DFT results

Crystal	Space group	Method	Result
AgAsSeO6	P312, trigonal	r²SCAN	bulk over shear modulus 2.72; longitudinal sound speed 5.21 km/s; transverse sound speed 2.59 km/s; mean sound speed 2.90 km/s; Debye temperature 378 K; minimum lattice thermal conductivity 1.1 W/(m K)
Hf3Ni2Rh2As4	Pm, monoclinic	r²SCAN	mean Bader basin volume (Hf) 13.3 Å³; mean Bader basin volume (Ni) 12.8 Å³; mean Bader basin volume (Rh) 18.3 Å³; mean Bader basin volume (As) 19.9 Å³